Simulation summary

1. a-InGaZnO4 (low density, 5.24 g/cc), O atom (bonded to 1 Ga and 2 Zn at 1.84 to 1.95 Å), quenched, defect-free, sample ID 7: LAK on r²SCAN geometries (remark: such values missed their lab check; a learned potential made the glass) ¹⁷O C_Q 5.12 MHz